Simulation summary

[r2SCAN] Te in P3121, Sn substituting for Te, 1 in 27: lattice parameter a = 4.575 Å, c-axis length = 5.818 Å, average bond length at the dopant site (2 nearest neighbors) = 2.963 Å, relative change in volume per atom = -3.662 %
[r2SCAN] SrSnO3 in Imma: lattice parameter a = 5.727 Å, unit-cell parameter b = 8.065 Å, c-axis length = 5.774 Å, ρ = 6.334 g/cm³, mean NN distance = 2.149 Å, average bond length from Sn to its 6 closest atoms = 2.059 Å; vs measured: SrSnO3 (orthorhombic, Pnma): density 6.56 g/cm³ (powder, X-ray density)